DFT results

At the r2SCAN level, V2IrRh (space group Cmmm, No. 65) (2:2 superlattice) shows a mean nearest-neighbour (NN) distance of rhodium for a coordination number of 13 of 2.722 angstrom.